Compound	System	Method	Remark	Mean energy of the minority-spin W d level in the conduction band above the valence band edge [eV]	Minority-spin W d resonant band minimum in the conduction band relative to the VBM [eV]	Upper edge of the minority-spin W d resonance in the conduction band relative to the VBM [eV]	Occupied fraction of the W d-derived minority-spin level inside the conduction band [%]	W site projection of the spin-minority W d-derived conduction-band state [%]
tungsten-doped α-Ga2O3, R-3c, with W substituting for 1.56% of the Ga atoms (6.5×10²⁰ /cm³)	without spin-orbit coupling, periodic arrangement of neutral dopant atoms, undoped bulk r2SCAN cell dimensions	r²SCAN	not checked against measurements	6.06	5.91	6.22	0.0	60